DFT results

Formula	Symmetry	Theory	Remark	Formation enthalpy [eV per atom]
AuAlO2	#123	DFT-LDA	doubtful: it includes the strain energy of another functional's geometry	-1.29
Nb6BC3	#38	BLYP	doubtful: it includes the strain energy of another functional's geometry	-0.28